Simulation summary

* methylated amorphous SiO2 (a model of SiOCH), with 2.8 Si-CH3 and 1.4 OH per nm², carrying the product of O-H* + Ru(C6H6)(chd) → O-Ru(C6H6)(chd·H)*, reaction Ru(C6H6)(chd·H)* + H2 → Ru(chd·H)(H2)* + C6H6 (with further changes of bonds), in-plane cell area 1.45 nm², pressure of the gas 10 Pa: transition-state theory on ωB97M-V//r2SCAN+rVV10 (remark: not checked against measurements; a lower path may exist; one patch of a glass that a learned potential made; the slab may have a lower form) activation energy for reaction out of the adsorbed state from the Arrhenius equation at 250 °C 1.16 eV, log10 k_fwd (k_fwd in s⁻¹, adsorbed reactant) at 250 °C 1.0, log10 of the reactive uptake coefficient at 250 °C -11.9
* NH2/NH-terminated amorphous Si3N4 (4.3 NH2/nm², 4.3 NH/nm²), reaction [C6H4N3]* + Hf(NMe2)4 → NMe2* + [C6H4N3]Hf(NMe2)3 (Hf(NMe2)4 = tetrakis(dimethylamido)hafnium) at a full inhibitor layer of benzotriazole (bound by benzotriazole + NH2* → C6H4N3* + NH3; 3.4 per nm²), in-plane cell area 1.16 nm², pressure of the gas 10 Pa: transition-state theory on ωB97M-V//r2SCAN+rVV10 (remark: not checked against measurements; from a constrained structure, not a true saddle; its edge-sharing tetrahedra may be unusually reactive; one patch of a glass that a learned potential made; the slab has a lower form; with estimated vibrations) activation energy for reaction out of the adsorbed state from the Arrhenius equation at 250 °C 2.96 eV, log10 k_fwd (k_fwd in s⁻¹, adsorbed reactant) at 250 °C -20.0, log10 of the reactive uptake coefficient at 250 °C -32.0
* a-Al2O3 slab with 7.2 surface OH per nm², reaction O-H* + MoO2Cl2 → O-MoO2Cl* + HCl at a full inhibitor layer of butyl(dimethylamino)dimethylsilane (bound by SiMe2(nBu)(NMe2) + H* → SiC6H15* + C2H7N; 2.7 per nm²), in-plane cell area 1.11 nm², pressure of the gas 10 Pa: transition-state theory on optB88-vdW//r2SCAN+rVV10 (remark: not checked against measurements; one patch of a glass that a learned potential made; the slab has a lower form; with estimated vibrations) activation energy for reaction out of the adsorbed state from the Arrhenius equation at 400 °C 1.76 eV, log10 k_fwd (k_fwd in s⁻¹, adsorbed reactant) at 400 °C -1.8, common logarithm of the rate coefficient for the reverse process (per second) at 400 °C 11.1, log10 of the reactive uptake coefficient at 400 °C -15.1
* bare Ru(0001), reaction Hf(NMe2)4 → C8H23HfN4* + H* (by C-H scission; Hf(NMe2)4 = tetrakis(dimethylamido)hafnium) at a full inhibitor layer of thiophene (bound by thiophene → C4H4S*; 2.5 per nm²), less one molecule per cell,, 1.57 nm² cell, gas at 10 Pa: transition-state theory on optB88-vdW//r2SCAN+rVV10 (remark: not checked against measurements; with estimated vibrations) activation energy for reaction out of the adsorbed state from the Arrhenius equation at 250 °C 0.52 eV, log10 k_fwd (k_fwd in s⁻¹, adsorbed reactant) at 250 °C 8.1, common logarithm of the rate coefficient for the reverse process (per second) at 250 °C 5.2, log10 of the reactive uptake coefficient at 250 °C -1.7
* bare W(110), reaction ZrCl4 → ZrCl3* + Cl* at a full inhibitor layer of aniline (bound by aniline → C6H6N* + ½ H2; 2.0 per nm²), less one molecule per cell,, 1.48 nm² cell, gas at 10 Pa: transition-state theory on r2SCAN+rVV10 (remark: not checked against measurements; with estimated vibrations) activation energy for reaction out of the adsorbed state from the Arrhenius equation at 250 °C 0.28 eV, log10 of the pre-exponential factor for the reaction from the adsorbed state in s⁻¹ at 250 °C 13.1, log10 k_fwd (k_fwd in s⁻¹, adsorbed reactant) at 250 °C 10.4, common logarithm of the rate coefficient for the reverse process (per second) at 250 °C 12.5, base-10 logarithm of the per-site forward rate in s⁻¹ at 250 °C, assuming no reverse reaction 4.2
* a-HfO2 slab with 6.7 surface OH per nm², reaction O-H* + HfI4 → O-HfI3* + HI at a full inhibitor layer of trimethoxy(propyl)silane (bound by Si(nPr)(OMe)3 + H* → SiC5H13O2* + CH4O; 2.5 per nm²), less one molecule per cell,, in-plane cell area 1.19 nm², pressure of the gas 10 Pa: transition-state theory on r2SCAN+rVV10 (remark: not checked against measurements; from a constrained structure, not a true saddle; one patch of a glass that a learned potential made; the constraint may raise the top; the true top may be higher; with estimated vibrations) activation energy for reaction out of the adsorbed state from the Arrhenius equation at 250 °C 1.17 eV, log10 of the pre-exponential factor for the reaction from the adsorbed state in s⁻¹ at 250 °C 13.1, log10 k_fwd (k_fwd in s⁻¹, adsorbed reactant) at 250 °C 1.9, log10 of the reactive uptake coefficient at 250 °C -3.7